First-principles data

Hf2S3, thin (010)-oriented layer, approximately 11 Å thick | DFT (LDA) | theoretical band gap: 0.00 eV